Formula, Functional, Remark, Result
TiAl(101) on TiAl-ended Ti3AlC(001), r2SCAN+rVV10, -, work of separation 2.97 J/m²; work of adhesion (at most twice the metal's surface energy) 2.97 J/m²; contact angle 63.1 degrees; spacing 2.30 Å
Cmcm InVO4(010) on R-3m RbLuS2(0001), r2SCAN+rVV10, -, work of separation 0.499 J/m²; shortest distance across 2.84 Å; interface dipole 4.19 eV
Fm-3m Na2S(111) on I4/mmm Ba2SnO4(001), r2SCAN+rVV10, -, work of separation 0.669 J/m²; shortest distance across 2.23 Å; interface dipole 0.238 eV
Cmcm BaZnOS(001) on Pmn21 AgCd2GaS4(010), r2SCAN+rVV10, -, work of separation 0.562 J/m²; shortest distance across 2.45 Å; interface dipole -0.324 eV
MgCl2(0001)/KTbS2(10-14), r2SCAN+rVV10, -, work of separation 0.195 J/m²; shortest distance across 3.25 Å; interface dipole -0.217 eV
Ti2AlN(0001)/CaMg2As2(0001), r2SCAN+rVV10, this method failed a lab check: work of separation, work of separation 1.98 J/m²
Fm-3m SrF2(110) on Cm ScAl3N4(010) [wurtzite (11-20)], r2SCAN+rVV10, -, work of separation 1.04 J/m²; shortest distance across 1.79 Å; interface dipole -1.44 eV
CuAu3(110)/Sr3GeO(100), r2SCAN+rVV10, this method failed a lab check: work of separation, work of separation 2.25 J/m²